Calculated properties

O-vacancy–F complex near the SiO₂/Si₀.₇₅Ge₀.₂₅(001) interface (Si₀.₇₅Ge₀.₂₅ strained to Si), in the amorphous SiO₂, 5.6 Å away from interface 1 / r²SCAN (remark: one site in one model; the same calculation in HSE06 missed its lab check) / (+1/0) charge transition level above the VBM of Si₀.₇₅Ge₀.₂₅: 0.48 eV
ZB InP, Ca_In-Vac_In associate, most stable configuration on the diffusion path / HSE (remark: the pair may not be bound; a rival form or path lies close; the same calculation in r2SCAN missed its lab check) / relaxation volume in charge state -4 with the Fermi level at the valence band maximum: -5.5 Å3 / charge-state -4 relaxation volume, Fermi level pinned to the conduction band edge: -62.3 Å3
diamond-cubic Ge [Fd-3m], N on Ge's site next to interstitial F, at the measured lattice, charge 0, C1 but nearly Cs symmetry, local vibrational mode: the 3rd highest of 4 / HSE (remark: the structure may be metastable in r2SCAN) / harmonic frequency calculated in the 64-atom host supercell with one k-point: 574 1/cm
polar o-phase HfO₂ (Pca2_1) doped with Ca on 3.12% of cation sites, with 1.56% of the O sites vacant for charge compensation and a further 3.12% vacant uncompensated, fully relaxed, single Hf₃₁CaO₆₁ SQS / HSE (remark: not checked against measurements) / bulk modulus K (VRH): 208 GPa / VRH shear modulus: 106 GPa
CH₂OH adsorbed on the Ru(0001) surface precovered with 11.8 × 10^14 O atoms/cm², in-plane cell area 1.02 nm² / rev-vdW-DF2 / d_min(C–Ru), adsorbate C to surface Ru: 2.23 Å / intra-adsorbate C–H bond length: 1.10 Å / intra-adsorbate C–O bond length: 1.38 Å / intra-adsorbate O–H bond length: 0.98 Å
gaseous CFClBr2, name: dibromochlorofluoromethane / binary-encounter-Bethe (BEB) theory on G0W0 levels//ωB97X-D3(BJ) (remark: not checked against measurements) / electron impact energy at maximum σ_ion: 72 eV
thermal ALD of Ni on Ni(111) from Ni(acac)2, then H2O2, doses: 10 Pa for 2 s then 100 Pa for 10 s, with 5 s purges, acac: acetylacetonate / a mean-field microkinetic model on rev-vdW-DF2 (worse than guessing on published processes) (remark: this model missed its lab check; may miss an oxide, with no Hubbard U; the model has no sink for the precursor's carbon, so any that stays limits growth; no sign that the precursor is stable; rests on which adsorbates are assumed to crowd each other; the precursor may go on decomposing, so the real window may end far lower; the film may be impure) / maximum deposition temperature within the ALD window, scanned from 50 to 400 °C: 400 °C
gaseous InMeCl2, name: dichloro(methyl)indium / binary-encounter-Bethe (BEB) theory on G0W0 levels//ωB97X-D3(BJ) (remark: this method missed its lab check) / σ_max (total electron-impact ionization): 14.1 Å²
gas-phase ion-pair formation e⁻ + InMe2(OAc) → InMe2⁺ + OAc⁻ + e⁻ / CCSD(T)//ωB97X-D3(BJ) (remark: not checked against measurements) / thermodynamic threshold (T = 0 K): 7.31 eV
amorphous In-Ga oxide (In:Ga = 1:1), In atom (bonded to 5 O; 3.57 Å from the defect) at an O vacancy (charge 0; the missing O was bonded to 1 In and 2 Ga; nearest metals Ga at 1.4 Å, In at 1.9 Å, Ga at 2.2 Å, In at 3.6 Å and Ga at 3.7 Å) / r²SCAN (remark: not checked against measurements; a learned potential made the glass; with the core hole its sign may differ) / initial-state contribution to the In 1s binding energy shift from the average over In atoms in the defect-free film: 0.46 eV / defect-induced initial-state shift in the In 1s binding energy of the same atom: 0.05 eV
reaction Rh(CH2CHCHCH2)(Cp)* → Rh(CH2CHCCH2)(Cp)* + H* on Rh(211) precovered with 7.3 CO per nm², in-plane cell area 1.78 nm² / r2SCAN+rVV10//rev-vdW-DF2 (remark: the same calculation in rev-vdW-DF2 missed its lab check on clean surfaces' barriers; the slab's lower magnetic state isn't used) / activation energy (E_a) relative to the adsorbed reactant state: 0.86 eV / transition-state energy relative to the gas-phase reactant: -2.76 eV
clean Si(001)-(2×1) surface, ε_xx = ε_yy = +3.0%, reaction In (second layer) + Si (top layer) → In (top layer) + Si (second layer) (direct exchange between the top two layers; the two bonded atoms swap places directly, with no adatom or vacancy to help), A = 2.51 nm² per surface cell / r2SCAN+rVV10 (remark: not checked against measurements; a bare dimer is flat rather than buckled in some state; its electronic state is in doubt; on this stretched face a flat dimer may be lower) / barrier height: 1.19 eV / ΔE‡_rev: 1.93 eV
HfSiO₄ [I4₁/amd], F_O-Vac_Si associate, q = -3 / r²SCAN / Bader partial charge q on one oxygen atom lying 3.2 Å from the defect center: -1.50 e / Bader partial charge q on one hafnium atom lying 3.2 Å from the defect center: 2.68 e / Bader partial charge q on one silicon atom lying 3.3 Å from the defect center: 3.19 e / mean QTAIM charge q(O) of 2 atoms 3.6 Å from the centre of the defect: -1.49 e / mean QTAIM charge q(Hf) of 3 atoms 3.9 Å from the centre of the defect: 2.66 e / Bader partial charge q on one oxygen atom lying 4.2 Å from the defect center: -1.49 e
cubic GaAs, B_Ga-Vac_Ga associate, charge -2, spin 1/2, about Cs symmetry, nucleus: Ga with 4 As at 2.45 to 2.49 Å, 5.76 Å from the atom with the most spin / DD-PBE0 on HSE06 geometries (remark: the isotropic part lacks core polarization) / ⁶⁹Ga isotropic hyperfine coupling: 33.1 MHz / axial hyperfine coupling constant b of ⁶⁹Ga (with A∥ = a + 2b): 5.23 MHz
C [Fd-3m], (110) surface, 18.9 Å slab, with a stepped cut in a cell of 2.52 × 7.12 Å, for the C atom 0.61 Å below the outermost atom / r²SCAN / QTAIM atomic charge: -0.04 e / shortest C-C interatomic distance: 1.437 Å / atomic magnetic moment: 0.03 μ_B
aqueous-phase hydrolysis of the Zn-Te linkage by H₃O⁺ in the Zn(OH)(H₂O)₂-TeH cluster representing ZnTe, 3 more waters included explicitly, 1 mol dm⁻³ etchant, proceeds by hydrolysis / ωB97M-V/C-PCM//B3LYP-D4 (remark: this method missed its lab check; the change with temperature is unreliable; the metal has fewer neighbors than in many solids, so may react far more easily than its film; the metal may hold too few waters; ωB97M-V's barriers on metals are below measured ones) / log10 of the per-bond transition state theory rate in s⁻¹ at 80 °C in 1 M etchant: 6.4 / log10 of the per-bond transition state theory rate in s⁻¹ at 160 °C in 1 M etchant: 7.7